{"compound": "non-crystalline InGaZnO4", "system": "O atom (bonded to 1 In, 1 Ga and 2 Zn; 3.82 Å from the defect) at interstitial H (charge -1; as H on metal; nearest metals In at 1.9 Å, Ga at 2.0 Å, Zn at 2.6 Å, Ga at 3.1 Å and Zn at 3.4 Å)", "method": "DFT (r2SCAN)", "remark": "such values missed their lab check; a learned potential made the glass; usually not the lowest form at this charge; the sign means little, as η is near 1", "C_Q (e²qQ/h) of ¹⁷O [MHz]": 2.34, "electric field gradient asymmetry parameter": 0.94}